Calculated properties

crystal & symmetry & theory & ΔE$_{f}$ [eV per atom] \\
\hline
Ag3 Ba3 Sn8 & C2/m, #12 & r2SCAN meta-GGA & -0.38 \\
N1 Y3 Zn1 & Cmcm, #63 & r2SCAN meta-GGA & -0.91 \\
Ti2NiZn & Pmma & r2SCAN meta-GGA & -0.29 \\
C13H20ClGaN2O2 & P-1 & r2SCAN+rVV10 & -0.28 \\